DFT results

crystal  case  theory  remark  result
bare β-Si3N4(0001)  C atom (bonded to 2 O and C, and to N of the surface) of intact adsorbed acetic acid, coverage 0.67 per nm²  r2SCAN on r2SCAN+rVV10 geometries  the surface is metastable, as it has a lower form; at best metastable, as a reacted form is lower  Bader charge of C (ground state) 1.46 e; Bader charge of C (with the core hole, counting its charge) 0.33 e; adsorbate's gain of Bader electrons with the core hole (which overstates the charge transfer) 0.64
interstitial O at the asymmetric 22° grain boundary (10 -9 -1 7)/(5 -11 6 7) in hcp Ru  site ranked 85 of 136 from the most stable by a learned potential, 0.84 solute atoms per nm²  PBEsol + Landauer transport  the same calculation in r2SCAN missed its lab check on pure metals' clean boundaries  specific resistance added to the clean boundary's 0.056 fΩ m²; specific resistance 0.724 fΩ m²; mean electron reflection probability (incident from the (10 -9 -1 7) grain) 52.8 %; mean electron reflection probability (incident from the (5 -11 6 7) grain) 53.9 %; Landauer conductance per area 0.7373 ×10¹⁵ S/m²
detachment of NO from surface-bound Mo(NO), with both NO and Mo staying adsorbed, on Mo(111)  -  RPBE//rev-vdW-DF2  this method puts whole depositions too far uphill  reaction energy (each species adsorbed separately) -0.04 eV
OH-terminated α-Al2O3(0001) with 15.3 bridging OH nm⁻²  band of the bend of OH bonded to two Al (the highest in wavenumber of 3 such; one mode per cell) at the reacting site after the step O-H* + SiMe3(NMe2) → O-SiMe3* + HNMe2, 1.4 nm² cell  r2SCAN+rVV10  not checked against measurements; the product may have lower forms  infrared intensity (per cell, field normal to the surface) 0.8 km/mol
rutile-type TiO2–GeO2 superlattice with (100) interfaces  3 and 1 cation planes in turn, stress-free, space group P2/m, the ideal rutile cell's axes  LDA  the same calculation in r2SCAN+rVV10 missed its lab check; undoped rutile TiO2 comes out much too soft  soft-mode frequency along a 191 cm-1; soft-mode frequency along b 191 cm-1; soft-mode frequency along c 98 cm-1; soft-mode share of the ionic permittivity along a 0.10; soft-mode share of the ionic permittivity along b 0.38; soft-mode share of the ionic permittivity along c 0.20
gaseous BMe3(NCMe)  NCMe: acetonitrile  PBE0-D3(BJ)  -  B-C distance (centre to ligand) 1.619 Å; B-N distance (centre to ligand) 1.594 Å; intrinsic atomic orbital charge on the central B 0.18 e; Bader charge on the central B 1.96 e
a free-standing (100) film of 6 cation layers cut from non-polar orthorhombic (Pbcn) HfO2  indexed on a 4.9 × 5.7 × 5.2 Å cell, at +1.5% biaxial strain, bare  PBEsol on r2SCAN+rVV10 geometries  not checked against measurements  surface energy (mean of both faces, relative to the equally strained crystal) 1.8 J/m²; energy relative to the bulk monoclinic (P21/c) phase without strain 712.6 meV per cation; energy of the equally strained crystal that it was cut from relative to the bulk monoclinic (P21/c) phase without strain 141.7 meV per cation; magnitude of the difference between its faces' vacuum levels 0.00 eV
fcc Cu(111) / 4 atomic planes of hcp Ti(0001) / hcp Ru(0001) junction  listed from the bottom up, matched at 19:13:16 surface cells, strained by up to 2.4%, each crystal's close-packed rows turned from the last one's by 10° then 14°  r2SCAN  this method missed its lab check; an idealized interface  work of adhesion (between the lower Cu and the Ti) 3.33 J/m²; work of adhesion (between the Ti and the upper Ru) 5.04 J/m²